Computed values

When orthorhombic Nd4Pd3Ga (Pmm2) is calculated with anisotropic Eliashberg theory in r2SCAN, the anisotropic Eliashberg Tc (r2SCAN) is 1.3 K.
We ran anisotropic Eliashberg theory in r2SCAN on tetragonal YCuIn2 (I4/mmm) and found that its anisotropic Eliashberg Tc (r2SCAN) is 0.0 K.
We ran anisotropic Eliashberg theory in r2SCAN on rhombohedral La4P3Br (R-3m) and found that its anisotropic Eliashberg Tc (r2SCAN) is 0.7 K.
We ran anisotropic Eliashberg theory in r2SCAN on tetragonal LaRhPdGe2 (P4/nmm) and found that its anisotropic Eliashberg Tc (r2SCAN) is 0.4 K.
We ran anisotropic Eliashberg theory in r2SCAN on tetragonal YCoGa3Ge (I4mm) and found that its anisotropic Eliashberg Tc (r2SCAN) is 0.0 K.
We ran anisotropic Eliashberg theory in r2SCAN on ZrRu3C (Pm-3m) and found that its anisotropic Eliashberg Tc (r2SCAN) is 0.0 K.
When monoclinic Sc4TaN5 (C2/m) is calculated with anisotropic Eliashberg theory in r2SCAN, the anisotropic Eliashberg Tc (r2SCAN) is 7.9 K.
When rhombohedral YThAs2 (R-3m) is calculated with anisotropic Eliashberg theory in r2SCAN, the anisotropic Eliashberg Tc (r2SCAN) is 0.0 K.
When tetragonal Cu2TeBr (I-42d) is calculated with anisotropic Eliashberg theory in r2SCAN, the anisotropic Eliashberg Tc (r2SCAN) is 3.7 K.
We ran anisotropic Eliashberg theory in r2SCAN on NdGaC (C2/m) and found that its anisotropic Eliashberg Tc (r2SCAN) is 0.0 K.
We ran anisotropic Eliashberg theory in r2SCAN on hexagonal Ti4AlCO2 (P6_3/mmc) and found that its anisotropic Eliashberg Tc (r2SCAN) is 3.9 K.
We ran anisotropic Eliashberg theory in r2SCAN on orthorhombic Sc4Ni2C5 (Pmm2) and found that its anisotropic Eliashberg Tc (r2SCAN) is 0.0 K.
Experimentally, YS (Fm-3m) has a superconducting temperature of 2.8 K (single crystal, approximate value, low temperature specific heat). We ran anisotropic Eliashberg theory in r2SCAN on NaCl-type YS and found that its anisotropic Eliashberg Tc (r2SCAN) is 4.9 K.